Computed values

The As(S) defect in thiospinel nickel cobalt sulfide (x_As = 6.25%) was studied in PBE, where its density of states within about 0.4 eV of the Fermi level equals 0.512 states/eV per atom.
The Li(In)[0] defect in GaInLi₃ (R3m, no. 160) (35-atom supercell) was studied in PBEsol, where its density of states within about 0.4 eV of the Fermi level equals 0.221 states/eV per atom.
Within r2SCAN, the Cd(Sb) defect (5-fold site) in Cu₂Sb₂Sr (P4/nmm, no. 129) (x_Cd = 25%) is found to have a density of states within about 0.4 eV of the Fermi level of 0.391 states/eV per atom.
Within PBEsol, the (010) surface of orthorhombic NiGe (Pnma) (6.9 Å film) is found to have a density of states within about 0.4 eV of the Fermi level of 0.524 states/eV per atom.
Within LDA, FKNb₄O₅ (P4/mmm, no. 123) is found to have a density of states within about 0.4 eV of the Fermi level of 0.242 states/eV per atom.
Sr5Sb3O12 (P-1) was studied in TPSS, where its density of states within about 0.4 eV of the Fermi level equals 0.094 states/eV per atom.
The Bi(Te) defect (next to 3 Cd and 3 Mg) in ordered Cd₀.₂Mg₀.₈Se₀.₂Te₀.₈ (R3̄m, no. 166) (1/12 substitution) was studied in PBEsol, where its density of states within about 0.4 eV of the Fermi level equals 0.181 states/eV per atom.
Within PBEsol, Cu₂SSnTe₃Zn (P1, no. 1) is found to have a density of states within about 0.4 eV of the Fermi level of 0.126 states/eV per atom.
Hf2WTiO8 (Cmmm) was studied in PBE (remark: doubtful), where its density of states within about 0.4 eV of the Fermi level equals 0.547 states/eV per atom.
FeCuCo2Mn2Ni2 (P4mm) was studied in PBEsol (remark: doubtful), where its density of states within about 0.4 eV of the Fermi level equals 0.848 states/eV per atom and its spin polarisation near the Fermi level equals -2.72 %.
Within PBEsol, the Zr(Ti) defect in ordered Hf₀.₇₅Ti₀.₂₅N (Pm3̄m, no. 221) (1/4 substitution) is found to have a density of states within about 0.4 eV of the Fermi level of 0.334 states/eV per atom.
Within r²SCAN+rVV10, ordered PdNiSi₀.₅Ge₁.₅ (Pm, no. 6) is found to have a density of states within about 0.4 eV of the Fermi level of 0.323 states/eV per atom.